Simulation summary

PBEsol gives Cd substituting for Al (site 2 of 2) in Ga2AlAs3 in R3 (1 in 4) a substitution energy E_sub of 1.38 eV. r²SCAN gives the point defect Li_V in A15 V3Pd (1-in-24 replacement) a substitution energy E_sub of 0.86 eV. optB88-vdW gives the point defect Hg_Au (5-fold site) in Sr2Au3Zn4Al in C222, no. 21 (1-in-9 replacement) (remark: doubtful: it includes the strain energy of another functional's geometry) a substitution energy E_sub of 0.87 eV. PET-MAD-S 1.6 (machine-learned potential) gives the point defect Bi_S in GaS (gallium(II) sulfide) in R-3m, no. 166 (1-in-26 replacement) (remark: doubtful: it includes the strain energy of another functional's geometry) a substitution energy E_sub of 2.71 eV. PBEsol predicts that I substituting for Te (site 2 of 2) in Y3SnTe2 in C2/c (1 in 12) has a substitution energy E_sub of 0.90 eV. r2SCAN+D3(BJ) gives the point defect As_S (site 4 of 5) in ordered W0.75Mo0.25S1.25Te0.75 in Pm, no. 6 (1-in-10 replacement) a substitution energy E_sub of 2.08 eV. SevenNet-0 (machine-learned potential) predicts that the point defect N_O (next to 1 Hf, 2 La and 1 Sr) in SrLa2HfO6 in R3, no. 146 (1-in-18 replacement) has a substitution energy E_sub of 4.98 eV. SevenNet-l3i5 (machine-learned potential) gives Hf substituting for Ti in TiMnGa4 in P4/mmm (1 in 4) a substitution energy E_sub of 0.44 eV. r2SCAN+D3(BJ) predicts that Cd substituting for Mg in MgGa2Te4 in I-4 (1 in 5) has a substitution energy E_sub of 0.91 eV. SCAN gives the point defect Cr_Sn in rocksalt tin(II) telluride (1-in-16 replacement) (remark: doubtful: it includes the strain energy of another functional's geometry) a substitution energy E_sub of 0.18 eV. vdW-DF-cx predicts that the point defect Ba_Sr in Sr2IrAuC in P4/mmm, no. 123 (1-in-12 replacement) (remark: doubtful: it includes the strain energy of another functional's geometry) has a substitution energy E_sub of 0.30 eV. vdW-DF2 gives Ga substituting for Zn in BaLaZn2Si2 in P-3m1 (1 in 8) (remark: doubtful: it includes the strain energy of another functional's geometry) a substitution energy E_sub of -0.01 eV. vdW-DF gives Se substituting for N (site 3 of 4) in Hf3Ti3C2N4 in P4mm (1 in 16) (remark: doubtful: it includes the strain energy of another functional's geometry) a substitution energy E_sub of 3.86 eV. HSE06 predicts that the point defect La_Sr in SrAuAg in Pnma, no. 62 (1-in-8 replacement) (remark: doubtful: it includes the strain energy of another functional's geometry) has a substitution energy E_sub of -0.15 eV. vdW-DF-cx gives Ir substituting for Ca in K2NiF4-type Ca2SiO4 in I4/mmm (1 in 10) (remark: doubtful: it includes the strain energy of another functional's geometry) a substitution energy E_sub of 9.51 eV. MACE-MPA-0 (machine-learned potential) predicts that the point defect S_O (site 2 of 2) in LuGe2TaO8 in I-4, no. 82 (1-in-16 replacement) has a substitution energy E_sub of 4.14 eV. r²SCAN predicts that the point defect Cd_In in ordered In0.5Ga0.5P in R-3m, no. 166 (1-in-8 replacement) has a substitution energy E_sub of 0.59 eV. MACE-MPA-0 (machine-learned potential) predicts that the point defect Ir_Co in V6RuCo in Pm-3, no. 200 (1-in-4 replacement) has a substitution energy E_sub of -1.24 eV. PET-OMAD-S+D3(BJ) (machine-learned potential) predicts that the point defect Pb_Ga (site 1 of 3) in ordered In0.375Ga0.375Al0.25Sb in Cm, no. 8 (1-in-9 replacement) has a substitution energy E_sub of 0.89 eV. OFR2 gives the point defect Sb_P (next to 3 Al and 1 In) in In5AlP2As4 in P3m1, no. 156 (1-in-8 replacement) (remark: doubtful: it includes the strain energy of another functional's geometry) a substitution energy E_sub of 0.35 eV. r²SCAN predicts that the point defect Y_Sc in Sc2Ir6B in Fm-3m, no. 225 (1-in-8 replacement) has a substitution energy E_sub of 0.61 eV. r2SCAN+SOC predicts that the point defect Ge_Pb (14-fold site) in Li8Pb3 in C2/m, no. 12 (1-in-9 replacement) (remark: doubtful: it includes the strain energy of another functional's geometry) has a substitution energy E_sub of 0.27 eV. PBEsol gives the point defect Pb_Pd (site 3 of 3) in HfPd3Te7Se in P3m1, no. 156 (1-in-9 replacement) (remark: doubtful: it includes the strain energy of another functional's geometry) a substitution energy E_sub of 0.90 eV. HSE06 predicts that the point defect Pt_Ti in tetragonal perovskite PTO (1-in-6 replacement) has a substitution energy E_sub of 9.11 eV. r²SCAN gives the point defect Se_Te (4-fold site) in Ti4SnTe8 in R-3m, no. 166 (1-in-16 replacement) a substitution energy E_sub of -0.74 eV. HSE06 gives Cd substituting for Ag (site 3 of 6) in Ag2Cu in P3m1 (1 in 24) a substitution energy E_sub of -0.25 eV. SevenNet-0 (machine-learned potential) gives the point defect Hf_Zr (site 1 of 2) in Zr3NbC4 in Cmmm, no. 65 (1-in-12 replacement) a substitution energy E_sub of -0.24 eV. r²SCAN predicts that Cu substituting for Zn in TiAu3Zn2 in P4/mmm (1 in 8) has a substitution energy E_sub of 0.33 eV. AM05 predicts that Sn substituting for Ti in geikielite (MgTiO3) in R-3 (1 in 8) (remark: doubtful: it includes the strain energy of another functional's geometry) has a substitution energy E_sub of 4.63 eV. r²SCAN gives Co substituting for Ni (next to 12 Ni) in Fe3Ni13 in P-6m2 (1 in 39) (remark: doubtful: it includes the strain energy of another functional's geometry) a substitution energy E_sub of -0.15 eV. PBEsol predicts that the point defect Cu_Hg (next to 2 Se and 2 Te) in ordered Mg0.25Hg0.75Se0.5Te0.5 in Pmm2, no. 25 (1-in-12 replacement) has a substitution energy E_sub of 0.49 eV. HSE06 gives Ag substituting for Ga in Ga2Te5 in I4/m (1 in 8) (remark: doubtful: it includes the strain energy of another functional's geometry) a substitution energy E_sub of 2.30 eV.